Simulation summary

When an In atom (bonded to 5 O at 2.12 to 2.37 Å) in amorphous In-Ga-Zn oxide (In:Ga:Zn = 1:1:4) (defect-free, quenched sample 3) is calculated with r²SCAN with semicore states (remark: such values missed their lab check, which had only other elements; a learned potential made the glass), the C_Q(¹¹⁵In) is -219 MHz.

When an In atom (bonded to 5 O at 2.04 to 2.21 Å) in a-InGaZnO4 (cooling rate 3 K/ps) (no defects, quench #1) is calculated with HSE06 on r²SCAN geometries (remark: such values missed their lab check, which had only other elements; a learned potential made the glass), the C_Q(¹¹⁵In) is -206 MHz.

We ran LAK on r²SCAN geometries on an In atom (with a share of the trapped electrons; neighbours O at 2.11, 2.13 and 2.17 Å; nearest metal In at 2.80 Å; 3.19 Å from the defect) at an O vacancy holding one H (charge -1; as H on metal; the missing O was bonded to 1 In, 1 Ga and 2 Zn; nearest metals Zn at 1.9 Å, Ga at 1.9 Å, Zn at 2.4 Å, In at 3.2 Å and Ga at 3.4 Å) in amorphous In-Ga-Zn-O (In:Ga:Zn = 3:1:2) (remark: such values missed their lab check, which had only other elements; a learned potential made the glass; it may ionize in a larger cell; metals trap two of the electrons, and in HSE06 such forms are almost never as stable as charge +1) and found that its C_Q(¹¹⁵In) is 354 MHz and its asymmetry parameter of the nuclear quadrupole interaction is 0.21.

We ran r2SCAN on an In atom (bonded to 5 O; 3.13 Å from the defect) at an O vacancy (charge 0; the missing O was bonded to 3 In; nearest metals In at 1.7 Å, In at 1.9 Å, In at 2.3 Å, In at 3.1 Å and Ga at 3.3 Å) in amorphous In-Ga-Zn-O (In:Ga:Zn = 2:1:1) (remark: such values missed their lab check, which had only other elements; a learned potential made the glass) and found that its C_Q(¹¹⁵In) is 94 MHz and its asymmetry parameter of the nuclear quadrupole interaction is 0.58.

When an In atom (bonded to 6 O at 2.13 to 2.26 Å) in amorphous In-Ga-Zn-O (In:Ga:Zn = 10:1:1) (no defects, quench #1) is calculated with r²SCAN with semicore states (remark: such values missed their lab check, which had only other elements; a learned potential made the glass), the C_Q(¹¹⁵In) is 157 MHz.

When an In atom (bonded to 6 O at 2.10 to 2.55 Å) in amorphous In-Ga-Zn-O (In:Ga:Zn = 5:1:6) (no defects, quench #3) is calculated with HSE06 on r²SCAN geometries (remark: such values missed their lab check, which had only other elements; a learned potential made the glass), the C_Q(¹¹⁵In) is 274 MHz.

We ran HSE06 on r²SCAN geometries on an In atom (bonded to 6 O; 2.61 Å from the defect) at interstitial H (charge -1; as a hydroxyl; nearest metals In at 2.6 Å, In at 2.6 Å, In at 2.7 Å, Ga at 2.8 Å and Ga at 2.9 Å) in a-InGaO (In:Ga = 3:1) (remark: such values missed their lab check, which had only other elements; a learned potential made the glass; it may ionize in a larger cell; metals trap two of the electrons, and in HSE06 such forms are almost never as stable as charge +1) and found that its C_Q(¹¹⁵In) is 61 MHz.